First-principles data

According to TASK on r2SCAN geometries, Zn2SnO4 (P4122) with Mo on 12.5% of the Zn sites (3.1×10²¹ cm⁻³) (periodic array of neutral dopants, site beside 6 O, at the undoped r2SCAN lattice, no spin-orbit coupling) (remark: not checked against measurements; the valence band edge is ill-defined) has a mean energy of the majority-spin Mo d level in the conduction band relative to the VBM of 5.99 eV, a bottom of the Mo d level in the majority-spin channel of the conduction band, relative to the valence band maximum of 5.15 eV, a top of the majority-spin Mo d level in the conduction band above the valence band edge of 6.43 eV, an occupancy of the majority-spin Mo d-like state in the CB of 0.0 % and a Mo character of the majority spin Mo d-derived conduction-band level of 43 %.

At the r2SCAN+rVV10 level, a C atom (in a molecule with no bond to the surface; bonded to 3 H and O) of intact adsorbed SiMe3(OMe) on hydroxyl-terminated α-Al₂O₃(0001) at a bridging OH coverage of 15.3 nm⁻² (at a coverage of 0.73/nm²) shows a shortest C–H bond of 1.09 Å, a largest bond length d(C–H) of 1.10 Å, a C-O bond distance of 1.43 Å and a Δz above the uppermost heavy atom of the adsorbate-free surface of 2.9 Å.

At the rev-vdW-DF2 level, *CH₃N(C)CH₂CH(CH₃)O → *CH₃N(C)CH₂C(CH₃)O + *H over Ni(111) (remark: not checked against measurements) shows a reaction energy for separately adsorbed reactants and products of 0.34 eV.

According to transition-state theory with Eckart tunneling on PW6B95-D3(BJ)//ωB97X-D3(BJ), RhCl(CO)₂ + CH₃CH₂OH → Rh(CH₃CH₂O)(CO)₂ + HCl (gas-phase protonolysis) (remark: the same calculation in ωB97M-V missed its lab check on rates) has a log10 k at 100 °C (high-pressure limit, k in cm³ molecule⁻¹ s⁻¹) of -20.8, a log10 k at 200 °C (high-pressure limit, k in cm³ molecule⁻¹ s⁻¹) of -19.6, a log10 k at 300 °C (high-pressure limit, k in cm³ molecule⁻¹ s⁻¹) of -18.9 and a log10 k at 400 °C (high-pressure limit, k in cm³ molecule⁻¹ s⁻¹) of -18.3.

At the HSE06 level, a vacancy of In beside an adatom of H in free-standing monolayer InSe (remark: such sites, shapes and spins missed their lab check) shows a H atom height h relative to the outer atomic plane of the sheet at charge +1 of 1.10 Å, a Bader net charge on hydrogen in charge state +1 of -0.04 e, a net spin polarization N_↑ − N_↓ in the 0 charge state of 0.0 Bohr magnetons, a nearest-neighbor H–Se distance in charge state 0 of 1.47 Å, a H atom height h relative to the outer atomic plane of the sheet at charge 0 of 1.04 Å and a Bader net charge on hydrogen in charge state 0 of -0.06 e.

According to ωB97X-D3(BJ), the product complex of the gas-phase ligand exchange Ni(CH2CHCH2)Cp + SiH2I2 → NiCpI + SiH2ICH2CHCH2 (singlet) has a ΔS with respect to the free reactants at 298 K and 1 bar of -183.9 J/(mol K) and a net Hirshfeld charge on the first reactant moiety of 0.19 e.

At the CCSD(T)//ωB97X-D3(BJ) level, dissociative electron attachment to gas-phase SnF₄(AsH₃) giving SnF₃(AsH₃)⁻ (a weakly bound complex of fragments) + F (remark: not checked against measurements) shows a minimum energy thermochemically required for the reaction at 0 K of 0.64 eV.

According to transition-state theory on PBEsol, a single Hf adatom at a triangular-microfacet step edge (B step) on the (111) face of Rh (remark: the same calculation in r2SCAN+rVV10 missed its lab check on barriers) has a periphery-diffusion hopping rate per path along the foot of the step at 25 °C of 120000 s⁻¹, a periphery-diffusion hopping rate per path along the foot of the step at 100 °C of 3.1e+06 s⁻¹, a periphery-diffusion hopping rate per path along the foot of the step at 250 °C of 1.2e+08 s⁻¹ and a periphery-diffusion hopping rate per path along the foot of the step at 400 °C of 9.5e+08 s⁻¹.